Calculated properties

H₃PO₄ attack on a Si(OSiH₃)(OH)₂-OSiH₃ cluster representing SiO₂ with Si–O bond rupture in aqueous medium, 1 further explicit water, etchant at 1 mol/L, associative path; B3LYP-D4/C-PCM (remark: this method missed its lab check); Gibbs energy rise at 25 °C (between the two points that set ωB97M-V's barrier): 81.5 kJ/mol
Si(100)-2×1 surface saturated with H–Si–Si–OH dimers, all oriented the same way within a row, N atom (in C12H31MoN4; bonded to 2 C and Mo; accepting an H bond from O) of reacted Mo(NtBu)2(NMe2)2 (turned into C12H31MoN4 (with H from the slab, on O)), coverage 0.42 per nm²; r2SCAN on r2SCAN+rVV10 geometries (remark: the surface is metastable, as it has a lower form; other products may be lower); Bader charge of N (ground state): -1.20 e; Bader charge of N (with the core hole, counting its charge): -1.17 e; adsorbate's gain of Bader electrons with the core hole (which overstates the charge transfer): 0.18
bare Ni(111) facet, reaction TiCl4 → TiCl3* + Cl* (dissociative adsorption), 0.83 nm² cell; RPBE//r2SCAN+rVV10 (remark: not checked against measurements); adsorption energy before reaction (negative if bound): 0.00 eV; reaction energy (from the separated reactants to the product): 0.01 eV; reaction energy (from the separated reactants to the product, at the best site found): -0.26 eV
unsupported monolayer graphene, one impact of a neutral 50 eV Ar atom, incident at 55° from the normal, on a line that passes 1.92 Å from C at the top and 1.27 Å from C at the top, slab at 0 K, depths below the host's highest atom, negative above it; r2SCAN molecular dynamics (remark: one trajectory, not a mean); depth of the projectile (at 0.8 fs): -3.40 Å; depth of the projectile (at 5 fs): -3.03 Å; depth of the projectile (at 9.2 fs): -2.66 Å; depth of the projectile (at 13.4 fs): -2.29 Å; depth of the projectile (at 17.6 fs): -1.94 Å; depth of the projectile (at 21.9 fs): -1.63 Å